Computed values

compound; theory; remark; result
melt-quenched amorphous Se0.56Sb0.39Ge0.05; r2SCAN+rVV10; "a learned potential made the glass; this method failed its lab check; its conductivities tend to be low"; κ_AF(600 K) 0.167 W/mK
melt-quenched amorphous SiNH (atomic ratio Si:N:H = 63:18:19, 2.310 g/cm3); r2SCAN+rVV10; "a learned potential made the glass; this method failed its lab check; its conductivities tend to be low"; "κ_AF(100 K) 0.379 W/mK; κ_AF(150 K) 0.515 W/mK; κ_AF(200 K) 0.599 W/mK; κ_AF(250 K) 0.652 W/mK; κ_AF(400 K) 0.730 W/mK; κ_AF(500 K) 0.753 W/mK"
amorphous C73H14Si13 at 2.051 g/cm³; r2SCAN+rVV10; "a learned potential made the glass; this method failed its lab check; its conductivities tend to be low"; "κ_AF(100 K) 0.375 W/mK; κ_AF(150 K) 0.605 W/mK; κ_AF(200 K) 0.799 W/mK; κ_AF(250 K) 0.956 W/mK; κ_AF(400 K) 1.26 W/mK; κ_AF(500 K) 1.37 W/mK"
melt-quenched amorphous Ti0.6Zr0.25Al0.15O1.93; r2SCAN+rVV10; "a learned potential made the glass; this method failed its lab check; its conductivities tend to be low"; κ_AF(600 K) 1.39 W/mK